With hybrid DFT (HSE06), we obtain for the (11-20) surface plane of CaAlSiH (space group #156) (6.2 Å slab) a height difference between the highest and lowest nuclei in the film of 5.880 Å and a shortest interatomic distance d_min of 1.661 Å.
With hybrid DFT (HSE06), we obtain for the (100) surface plane of K₂HOBr (space group #11) (19.0 Å slab) a height difference between the highest and lowest nuclei in the film of 16.91 Å and a shortest interatomic distance d_min of 0.961 Å.
With hybrid DFT (HSE06), we obtain for the (110) surface of Cs5H4Br (space group C2/m) (13.0 Å film) a height difference between the highest and lowest nuclei in the film of 12.28 Å and a shortest interatomic distance d_min of 2.785 Å.
With DFT (r2SCAN), we obtain for the (10-11) surface plane of Sc₄S (space group #166) (8.8 Å slab) (remark: doubtful: the cells may differ in a second way, such as a distortion that only some of them made, so their differences needn't come from the stated change) a height difference between the highest and lowest nuclei in the film of 6.877 Å and a shortest interatomic distance d_min of 2.508 Å.
With hybrid DFT (HSE06), we obtain for the (11-20) surface plane of CaCdPH (space group #186) (10.5 Å slab) a height difference between the highest and lowest nuclei in the film of 8.752 Å and a shortest interatomic distance d_min of 1.825 Å.
With hybrid DFT (HSE06), we obtain for the (100) surface plane of FrNaH₂ (space group #129) (9.0 Å slab) a height difference between the highest and lowest nuclei in the film of 6.957 Å and a shortest interatomic distance d_min of 2.205 Å.
With hybrid DFT (HSE06), we obtain for the (11-20) surface of BaMgBiH (space group P3m1) (9.6 Å film) a height difference between the highest and lowest nuclei in the film of 9.436 Å and a shortest interatomic distance d_min of 1.799 Å.
With hybrid DFT (HSE06), we obtain for the (110) surface plane of Fr₂PdH₆ (space group #225) (6.4 Å slab) a height difference between the highest and lowest nuclei in the film of 5.040 Å and a shortest interatomic distance d_min of 1.603 Å.
With DFT (r2SCAN), we obtain for the (100) surface plane of H₂V₂O₅ (space group #12) (17.9 Å slab) a height difference between the highest and lowest nuclei in the film of 16.48 Å and a shortest interatomic distance d_min of 1.000 Å.
With hybrid DFT (HSE06), we obtain for the (100) surface plane of CaPtH₄ (space group #71) (9.6 Å slab) a height difference between the highest and lowest nuclei in the film of 8.166 Å and a shortest interatomic distance d_min of 1.634 Å.
Calculations on the (001) surface plane of InHBr (space group #12) (8.9 Å slab) with DFT-PBEsol yield a height difference between the highest and lowest nuclei in the film of 7.025 Å and a shortest interatomic distance d_min of 0.763 Å.
Calculations on the (010) surface of Fe4Ni5 (space group Immm) (8.8 Å film) with DFT-PBEsol (remark: doubtful: a label or description may not fit the structure that was computed) yield a height difference between the highest and lowest nuclei in the film of 7.608 Å.
With DFT (r2SCAN), we obtain for the (100) surface of Ca2PdH4 (space group I4/mmm) (8.8 Å film) a height difference between the highest and lowest nuclei in the film of 7.957 Å and a shortest interatomic distance d_min of 1.646 Å.
With hybrid DFT (HSE06), we obtain for the (100) surface of K2PtH4 (space group P42/mnm) (5.6 Å film) a height difference between the highest and lowest nuclei in the film of 4.850 Å and a shortest interatomic distance d_min of 1.641 Å.
With hybrid DFT (HSE06), we obtain for the (100) surface plane of TlHF₂ (space group #140) (11.7 Å slab) a height difference between the highest and lowest nuclei in the film of 10.16 Å and a shortest interatomic distance d_min of 1.017 Å.
With hybrid DFT (HSE06), we obtain for the (010) surface of Pb3CdSeTe3 (space group Amm2) (13.2 Å film) a height difference between the highest and lowest nuclei in the film of 12.87 Å and a shortest interatomic distance d_min of 2.583 Å.